* hexagonal SnHf₂P (P6₃/mmc): r²SCAN ρλ along the worst axis 16.8 ×10⁻¹⁶ Ω m²
* Ba3NbP3O (Pnma): r²SCAN+rVV10 electron band mass 1.20 m_0
* monoclinic PtBaO₃ (C2/m): r²SCAN minimum Pt–O interatomic distance 2.02 Å, minimum Ba–O interatomic distance 2.53 Å
* triclinic IrMgLa₃ (P-1): r²SCAN average Bader charge of La 0.94 e, average Bader charge of Mg -0.82 e, average Bader charge of Ir -2.00 e
* monoclinic Ni₂Te₃O₈ (C2/c): r²SCAN+U shear modulus of elasticity 38.2 GPa, E-modulus 93.7 GPa, Poisson's ratio ν 0.23, theoretical density 5.64 g/cm3, bulk modulus 57.1 GPa, universal anisotropy index A^U 0.33
* tetragonal DyFrTe₄ (P4/nbm): r²SCAN+rVV10 density of states effective mass for electrons 2.2 m_0, effective density of states in the conduction band at room temperature 8.4e+19 per cm³, gap to the next-higher conduction band 0.00 eV, hole effective mass 0.39 m_0, hole DOS mass m_dh 0.98 m_0, N_V (300 K) 2.4e+19 per cm³
* monoclinic Ga₈InZn₂ (Cm): r²SCAN ρλ along the worst axis 18.2 ×10⁻¹⁶ Ω m²
* Mn(IO3)2 (P21): r²SCAN shifted to the HSE06 gap index of refraction along b at a wavelength of 589 nm 1.91, index of refraction at 12° to the a-axis for a wavelength of 589 nm 2.16, refractive index at 589 nm at 12° to the c axis 2.18
* hexagonal La₃BaS₄ (P6₃/mmc): r²SCAN+rVV10 mean Bader basin volume V_Bader of Ba 27.7 Å^3, mean Bader basin volume V_Bader of La 22.7 Å^3, mean Bader basin volume V_Bader of S 29.5 Å^3
* monoclinic C₁₄H₁₀CuN₆O₄ (Cc): r²SCAN+rVV10 electric field gradient V_zz at Cu -16.6 ×10²¹ V/m², asymmetry parameter η of the Cu EFG tensor 0.06, Cu quadrupolar coupling magnitude 88.6 MHz, highest pure quadrupole resonance frequency of copper 44.3 MHz
* cubic FeRb₃F₆ (Fm-3m): r²SCAN+U average iron spin moment with its induced spin polarisation included 5 Bohr magnetons
* trigonal PtBa₆N (P-31m): r²SCAN+rVV10 formation enthalpy -0.43 eV/atom
* hexagonal InNiHo (P-62m): r²SCAN bulk modulus B_0 96 GPa
* LaRhPdSn2 (P4/nmm): r²SCAN CIELAB lightness L* 77, a* -1, CIE b* 11, CIE 1976 a,b chroma 11
* orthorhombic VMnO₄ (Cmcm): r²SCAN+U volume per atom 12.0 Å^3/atom
* tetragonal Bi₃InAg₄Sr₂ (P-4m2): HSE calculated SOC-corrected band gap 0.00 eV